Computed values

r2SCAN meta-GGA run on siloxane-bridged (0001) face of α-quartz SiO2, starting bare, with an added HCl loading of 0.7 per nm², recoil ejection of SiCl from the surface, 1.44 nm² cell, 0 K, initial velocity along the outward normal given to the whole SiCl unit, which is anchored by 3 Si-O bonds and whose Si sits 1.94 Å below the top atom finished: mean silicon-oxygen bond length to the surface before the kick = 1.61 Å, length of the group's internal Si-Cl bond before the kick = 2.01 Å, sum of Bader charges over the group's atoms prior to recoil = 2.43 e, Bader partial charge on the recoil silicon atom before it is kicked = 3.17 e, average Bader charge on the bonded O neighbours prior to recoil = -1.61 e